Calculated properties

| formula | method | remark | n-type barrier height [eV] | p-type barrier height [eV] |
|---|---|---|---|---|
| Sn(100) contact to 1L MoTe2 | r2SCAN+rVV10 with HSE06 band edges | this method failed a lab check: a barrier's change between two contacts, against spectra | 0.501 | 0.875 |
| MoNi4 on O-terminated diamond(111) | r2SCAN with HSE06 band edges | this method failed its lab check | 3.51 | 1.79 |
| Fd-3m Bi2Ru2O7(111) on Fm-3m GeTe(111) | r2SCAN+rVV10 with HSE06 band edges | this method failed a lab check: a barrier's change between two metals on one substrate | 0.65 | -0.37 |
| V2Ga5 on Si(001) | r2SCAN with HSE06 band edges | this method failed its lab check | 0.50 | 0.62 |
| C2/m TaAs2(10-1) on Fm-3m SrSe(100) | r2SCAN+rVV10 with HSE06 band edges | this method failed a lab check: a barrier's change between two metals on one substrate | 2.23 | 0.71 |
| Ni2B on AlGaN2(000-1) | r2SCAN with HSE06 band edges | this method failed its lab check | 1.67 | 2.52 |
| W(111) [Pm-3n] on cubic Mg2Sn(111) | r2SCAN+rVV10 with HSE06 band edges | this method failed a lab check: a barrier's change between two metals on one substrate | 0.22 | -0.18 |
| cubic Ni3Si(111) on hexagonal MoSe2(0001) | r2SCAN+rVV10 with HSE06 band edges | this method failed a lab check: a barrier's change between two metals on one substrate | 0.52 | 0.88 |
| TaNi2Ga on diamond(111) | r2SCAN with HSE06 band edges | this method failed its lab check | 4.17 | 1.12 |
| Ir2P on BeTe(001) | r2SCAN with HSE06 band edges | this method failed its lab check | 1.85 | 0.56 |
| LaRu2 on Si(001) | r2SCAN with HSE06 band edges | this method failed its lab check | 0.10 | 1.02 |
| Pt3Sn on CdSe(0001) | r2SCAN with HSE06 band edges | this method failed its lab check | 0.37 | 1.05 |